At the WC level, CoAl$_2$ (P4/mmm, no. 123) shows a density of states within about 0.4 eV of the Fermi level of 0.444 states/eV per atom.

At the vdW-DF2 level, a S$_{\mathrm{C}}$ center in Ti$_2$AlC MAX phase (P6$_3$/mmc, no. 194) (1 in 8) shows a density of states within about 0.4 eV of the Fermi level of 0.460 states/eV per atom.

According to HSE06 hybrid DFT, a Ga$_{\mathrm{Al}}$ center in LaZnAl (P4/nmm, no. 129) (1 in 8) has a density of states within about 0.4 eV of the Fermi level of 0.597 states/eV per atom.

According to r2SCAN meta-GGA, Pt$_2$Pd$_8$MgInGe$_2$ (I4/mmm, no. 139) has a density of states within about 0.4 eV of the Fermi level of 0.575 states/eV per atom and an energy of mixing from PtPd4InGe and PtPd4MgGe in the P4/mmm structure of -2.090 meV/atom.